Q: What does PBEsol give for a (100)-oriented surface of NiCuO2 (C2/m, No. 12) (d_slab = 9.7 Å)?
A: The γ_surf is 0.8 J m⁻².

Task: estimate the rSCAN result for Ca2CdO3 (P-3m1) (remark: doubtful: it includes the strain energy of another functional's geometry).
Answer: heat of formation -2.6 eV atom⁻¹